Calculated properties

ordinary-density a-SiO2 constructed with a bond-switching algorithm, one CO molecule, at one cell's lowest site, centred 3.27 Å from the nearest atom of the undisturbed glass, closest contact C to O 3.09 Å, at rest / r2SCAN+rVV10 (remark: the glass is a bond-switching model) / overall charge on the molecule by Bader partitioning: 0.00 e / bond distance within the molecule: 1.136 angstrom / maximum displacement magnitude among the glass matrix atoms: 0.03 angstrom / strain energy E_strain of the host glass: 0.00 eV
porous carbon-doped oxide (SiCOH) with a methyl-to-silicon ratio of 2:3 (Si27C18O45H54 supercell), one HF molecule, at one cell's lowest site, centred 2.67 Å from the nearest atom of the undisturbed glass, closest contact H to O 1.63 Å, at rest / r2SCAN+rVV10 (remark: the glass is a bond-switching model) / overall charge on the molecule by Bader partitioning: -0.05 e / bond distance within the molecule: 0.959 angstrom / maximum displacement magnitude among the glass matrix atoms: 0.30 angstrom / strain energy E_strain of the host glass: 0.06 eV
OSG (SiCOH) with a Si-CH2-Si to Si-O-Si ratio of 1:3 (Si32C16O48H32 cell), one CO2 molecule, at one cell's bottleneck, in a ring of 9 Si, 1 C and 8 O atoms, centred 2.24 Å from the nearest atom of the undisturbed glass, closest contact O to H 2.08 Å, at the transition state / r2SCAN+rVV10 (remark: the glass is a bond-switching model; a lower path may be missing) / overall charge on the molecule by Bader partitioning: -0.03 e / maximum intramolecular bond distance: 1.168 angstrom / maximum displacement magnitude among the glass matrix atoms: 1.50 angstrom / strain energy E_strain of the host glass: 0.70 eV
hydrogenated a-SiC containing 42 atom % H (Si40C44H60 supercell), one CO2 molecule, at one cell's lowest site, centred 1.94 Å from the nearest atom of the undisturbed glass, closest contact C to H 2.09 Å, at rest / r2SCAN+rVV10 (remark: the glass is a bond-switching model; for the intact gas, which may also react with the glass) / overall charge on the molecule by Bader partitioning: -0.07 e / maximum intramolecular bond distance: 1.168 angstrom / maximum displacement magnitude among the glass matrix atoms: 0.32 angstrom / strain energy E_strain of the host glass: 0.21 eV
hydrogenated amorphous SiCN with 39 atomic percent hydrogen (simulated as Si36N22C28H54), one NO molecule, at one cell's bottleneck, centred 1.95 Å from the nearest atom of the undisturbed glass, closest contact N to H 2.12 Å, at the transition state / r2SCAN+rVV10 (remark: the glass is a bond-switching model; the search can miss sites where the gas takes an electron or reacts) / overall charge on the molecule by Bader partitioning: -0.08 e / fraction of the free-molecule spin retained on the molecule: 0.96 / bond distance within the molecule: 1.170 angstrom / maximum displacement magnitude among the glass matrix atoms: 0.60 angstrom / strain energy E_strain of the host glass: 0.14 eV
phosphorus-doped oxide (PSG) with 1 P per 8 Si (Si32P4O74 cell), one NO molecule, at one cell's lowest site, centred 2.89 Å from the nearest atom of the undisturbed glass, closest contact N to O 2.70 Å, at rest / r2SCAN+rVV10 (remark: the glass is a bond-switching model; the search can miss sites where the gas takes an electron or reacts) / overall charge on the molecule by Bader partitioning: -0.03 e / fraction of the free-molecule spin retained on the molecule: 0.97 / bond distance within the molecule: 1.167 angstrom / maximum displacement magnitude among the glass matrix atoms: 0.09 angstrom / strain energy E_strain of the host glass: 0.02 eV
B/P co-doped amorphous silica (3 B and 2 P per 14 Si, Si28B6P4O75 supercell), one CH4 molecule, at one cell's lowest site, centred 2.97 Å from the nearest atom of the undisturbed glass, closest contact H to O 2.52 Å, at rest / r2SCAN+rVV10 (remark: the glass is a bond-switching model) / overall charge on the molecule by Bader partitioning: 0.02 e / maximum intramolecular bond distance: 1.094 angstrom / maximum displacement magnitude among the glass matrix atoms: 0.13 angstrom / strain energy E_strain of the host glass: 0.02 eV
amorphous SiOCN with 11% H (modelled as Si40O40N18C10H14), one N2 molecule, at one cell's bottleneck, in a ring of 9 Si, 2 C, 4 N and 3 O atoms, centred 1.93 Å from the nearest atom of the undisturbed glass, closest contact N to H 2.42 Å, at the transition state / r2SCAN+rVV10 (remark: the glass is a bond-switching model; for the intact gas, which may also react with the glass) / overall charge on the molecule by Bader partitioning: -0.06 e / bond distance within the molecule: 1.115 angstrom / maximum displacement magnitude among the glass matrix atoms: 1.28 angstrom / strain energy E_strain of the host glass: 0.43 eV
hydrogen-free silicon oxycarbide glass with 9 atomic percent carbon (simulated as Si42C10O64), one Cl2 molecule, at one cell's lowest site, centred 3.08 Å from the nearest atom of the undisturbed glass, closest contact Cl to O 2.71 Å, at rest / r2SCAN+rVV10 (remark: the glass is a bond-switching model; for the intact gas, which may also react with the glass) / overall charge on the molecule by Bader partitioning: -0.02 e / bond distance within the molecule: 1.992 angstrom / maximum displacement magnitude among the glass matrix atoms: 0.04 angstrom / strain energy E_strain of the host glass: 0.01 eV
fluorinated silicate glass (SiOF) containing 7 at.% F (Si36F8O68 cell), one NO molecule, at one cell's bottleneck, in a ring of 7 Si and 7 O atoms, centred 2.09 Å from the nearest atom of the undisturbed glass, closest contact O to O 2.61 Å, at the transition state / r2SCAN+rVV10 (remark: the glass is a bond-switching model; the search can miss sites where the gas takes an electron or reacts) / overall charge on the molecule by Bader partitioning: -0.03 e / fraction of the free-molecule spin retained on the molecule: 0.97 / bond distance within the molecule: 1.164 angstrom / maximum displacement magnitude among the glass matrix atoms: 0.57 angstrom / strain energy E_strain of the host glass: 0.28 eV
hydrogenated amorphous SiCN with 21 atomic percent hydrogen (simulated as Si46N32C26H28), one N2 molecule, at one cell's bottleneck, in a ring of 9 Si, 4 C and 5 N atoms, centred 1.38 Å from the nearest atom of the undisturbed glass, closest contact N to H 1.92 Å, at the transition state / r2SCAN+rVV10 (remark: the glass is a bond-switching model; for the intact gas, which may also react with the glass) / overall charge on the molecule by Bader partitioning: -0.08 e / bond distance within the molecule: 1.113 angstrom / maximum displacement magnitude among the glass matrix atoms: 0.91 angstrom / strain energy E_strain of the host glass: 1.03 eV
hydrogenated amorphous carbon (a-C:H) with 36% H (modelled as C96H54), one HCl molecule, at one cell's lowest site, centred 2.72 Å from the nearest atom of the undisturbed glass, closest contact H to H 2.26 Å, at rest / r2SCAN+rVV10 (remark: the glass is a bond-switching model; for the intact gas, which may also react with the glass) / overall charge on the molecule by Bader partitioning: -0.01 e / bond distance within the molecule: 1.291 angstrom / maximum displacement magnitude among the glass matrix atoms: 0.20 angstrom / strain energy E_strain of the host glass: 0.02 eV
amorphous Si44N62H26 (a model of SiN:H at 20 at.% H concentration), one triplet O2 molecule, at one cell's bottleneck, in a ring of 7 Si and 7 N atoms, centred 1.27 Å from the nearest atom of the undisturbed glass, closest contact O to H 1.76 Å, at the transition state / r2SCAN+rVV10 (remark: the glass is a bond-switching model; the search can miss sites where the gas takes an electron or reacts; for the intact gas, which may also react with the glass; the gas is partly an ion, which semilocal DFT favours; some of the gas's spin passes to the glass) / overall charge on the molecule by Bader partitioning: -0.42 e / fraction of the free-molecule spin retained on the molecule: 0.77 / bond distance within the molecule: 1.281 angstrom / maximum displacement magnitude among the glass matrix atoms: 0.90 angstrom / strain energy E_strain of the host glass: 1.51 eV
amorphous Si2N2O, one H2O molecule, at one cell's bottleneck, in a ring of 7 Si, 5 N and 2 O atoms, centred 1.79 Å from the nearest atom of the undisturbed glass, closest contact H to O 1.42 Å, at the transition state / r2SCAN+rVV10 (remark: a learned potential made the glass; for the intact gas, which may also react with the glass) / overall charge on the molecule by Bader partitioning: -0.07 e / maximum intramolecular bond distance: 1.026 angstrom / maximum displacement magnitude among the glass matrix atoms: 0.55 angstrom / strain energy E_strain of the host glass: 2.13 eV
amorphous SiBCN with 8% H (modelled as Si28B24N54C8H10), one CO molecule, at one cell's lowest site, centred 3.24 Å from the nearest atom of the undisturbed glass, closest contact C to H 2.68 Å, at rest / r2SCAN+rVV10 (remark: the glass is a bond-switching model; for the intact gas, which may also react with the glass) / overall charge on the molecule by Bader partitioning: -0.02 e / bond distance within the molecule: 1.137 angstrom / maximum displacement magnitude among the glass matrix atoms: 0.04 angstrom / strain energy E_strain of the host glass: 0.00 eV
amorphous phase of Si4O5N2, one Cl2 molecule, at one cell's lowest site, centred 2.72 Å from the nearest atom of the undisturbed glass, closest contact Cl to O 2.82 Å, at rest / r2SCAN+rVV10 (remark: a learned potential made the glass; for the intact gas, which may also react with the glass) / overall charge on the molecule by Bader partitioning: 0.01 e / bond distance within the molecule: 1.972 angstrom / maximum displacement magnitude among the glass matrix atoms: 0.15 angstrom / strain energy E_strain of the host glass: 0.15 eV